{"compound": "alpha-aluminum(III) oxide", "space_group": "R-3c, No. 167", "system": "C replacing Al complexed with Zr replacing Al (C_Al–Zr_Al), charge +1, spin 1/2, about C3 symmetry, nucleus: Al with 6 O at 1.82 to 2.14 Å, 3.19 Å from the atom with the most spin, mean of 3 alike", "method": "r2SCAN on HSE06 geometries", "remark": "this charge is never the stable one; the isotropic part lacks core polarization", "²⁷Al Fermi contact coupling A_iso [MHz]": 12.7, "axial part b of the aluminum-27 hyperfine interaction (A∥ = A_iso + 2b) [MHz]": 1.36}
{"compound": "ordered Hf0.5Zr0.5O2", "space_group": "Pc, No. 7", "system": "Al replacing Zr complexed with H at an interstitial site (Al_Zr–H_i), polar orthorhombic phase, Hf and Zr in alternate (001) planes, charge +1, spin 1/2, about C1 symmetry, nucleus: Al with 5 O at 1.85 to 1.97 Å and 1 H at 2.13 Å, part of the defect, 2.52 Å from the atom with the most spin", "method": "DD-PBE0 on HSE06 geometries", "remark": "a lower, rearranged state exists; the isotropic part lacks core polarization", "²⁷Al Fermi contact coupling A_iso [MHz]": -7.02, "axial part b of the aluminum-27 hyperfine interaction (A∥ = A_iso + 2b) [MHz]": 0.70}
{"compound": "hexagonal gallium mononitride", "system": "Al replacing Ga complexed with F at an interstitial site (Al_Ga–F_i), charge 0, spin 1/2, about Cs symmetry, nucleus: Al with 1 F at 1.72 Å and 3 N at 1.87 to 1.88 Å, part of the defect, 3.11 Å from the atom with the most spin", "method": "PBEsol on HSE06 geometries", "remark": "this charge is never the stable one; the isotropic part lacks core polarization", "²⁷Al Fermi contact coupling A_iso [MHz]": -1.87, "axial part b of the aluminum-27 hyperfine interaction (A∥ = A_iso + 2b) [MHz]": 0.63}
{"compound": "wurtzite aluminium nitride", "space_group": "P63mc, No. 186", "system": "Ca replacing Al complexed with Ga replacing Al (Ca_Al–Ga_Al), charge +1, spin 1, about C1 symmetry, nucleus: Al with 4 N at 1.85 to 1.90 Å, 1.9 Å from the atom with the most spin", "method": "DD-PBE0 on HSE06 geometries", "remark": "the isotropic part lacks core polarization", "²⁷Al Fermi contact coupling A_iso [MHz]": -14.1, "axial part b of the aluminum-27 hyperfine interaction (A∥ = A_iso + 2b) [MHz]": 0.43}
{"compound": "rutile titanium(IV) oxide", "space_group": "P42/mnm, No. 136", "system": "Al replacing Ti complexed with H at an interstitial site (Al_Ti–H_i), charge +1, spin 1/2, about C1 symmetry, nucleus: Al with 6 O at 1.87 to 1.96 Å, part of the defect, 1.94 Å from the atom with the most spin", "method": "DD-PBE0 on HSE06 geometries", "remark": "the isotropic part lacks core polarization", "²⁷Al Fermi contact coupling A_iso [MHz]": -18.8, "axial part b of the aluminum-27 hyperfine interaction (A∥ = A_iso + 2b) [MHz]": 1.01}
{"compound": "3C-carborundum", "space_group": "F-43m, No. 216", "system": "Al replacing Si complexed with a missing C atom (Al_Si–V_C), 3C polytype, charge 0, spin 1/2, about Cs symmetry, nucleus: Al with 3 C at 1.96 to 1.97 Å, part of the defect, 3.1 Å from the atom with the most spin", "method": "DD-PBE0 on HSE06 geometries", "remark": "the isotropic part lacks core polarization", "²⁷Al Fermi contact coupling A_iso [MHz]": -11.0, "axial part b of the aluminum-27 hyperfine interaction (A∥ = A_iso + 2b) [MHz]": 1.11}
{"compound": "h-BN", "space_group": "P63/mmc", "system": "Al on B's site next to a vacancy of N, at the measured lattice, charge 0, spin 1/2, about C2 symmetry, nucleus: Al with 2 N at 1.79 Å, part of the defect, 2.19 Å from the atom with the most spin", "method": "DD-PBE0 on HSE06 geometries", "remark": "the isotropic part lacks core polarization", "²⁷Al Fermi contact coupling A_iso [MHz]": -109, "axial part b of the aluminum-27 hyperfine interaction (A∥ = A_iso + 2b) [MHz]": 18.5}
{"compound": "monoclinic ZrO2", "space_group": "P21/c", "system": "Al on Zr's site next to Al on Zr's site, charge -1, spin 1/2, about C1 symmetry, nucleus: Al with 4 O at 1.84 to 1.88 Å, part of the defect, 2.65 Å from the atom with the most spin", "method": "PBEsol on HSE06 geometries", "remark": "this charge is never the stable one; the isotropic part lacks core polarization", "²⁷Al Fermi contact coupling A_iso [MHz]": -11.6, "axial part b of the aluminum-27 hyperfine interaction (A∥ = A_iso + 2b) [MHz]": 0.47}